formula	symmetry	case	method	remark	result
cubic Y2O3	Ia-3	N on O's site next to a vacancy of Y, charge +1, spin 1/2, on the Y site with 6 O at a mean 2.28 Å, about C1 symmetry	r2SCAN on HSE06 geometries	-	integrated spin density summed over all N sites 0.63 electrons; integrated spin density summed over all O sites 0.34 electrons; integrated spin density summed over all Y sites 0.03 electrons
monoclinic ZrO2	P21/c	N on O's site next to Sc on Zr's site, charge -1, spin 1/2, on the O site with 4 Zr at a mean 2.21 Å, about C1 symmetry	r2SCAN on HSE06 geometries	this charge is never the stable one	integrated spin density summed over all N sites 0.78 electrons; integrated spin density summed over all O sites 0.21 electrons; integrated spin density summed over all Sc sites 0.02 electrons; integrated spin density summed over all Zr sites -0.02 electrons
disilicon dinitride oxide	#36	pair made of a P atom occupying a Si lattice site and a P atom occupying a Si lattice site, q = -1, S = 1/2, approximately C1 symmetry	r2SCAN on HSE06 geometries	this charge is never the stable one	integrated spin density summed over all N sites 0.13 electrons; integrated spin density summed over all O sites 0.15 electrons; integrated spin density summed over all P sites 0.68 electrons; integrated spin density summed over all Si sites 0.05 electrons
beta-silicon nitride	-	Rh in an interstitial position, +1 charge state, S = 1, near-S$_{6}$ symmetry	PBEsol on HSE06 geometries	-	integrated spin density summed over all N sites 0.49 electrons; integrated spin density summed over all Rh sites 1.49 electrons; integrated spin density summed over all Si sites 0.01 electrons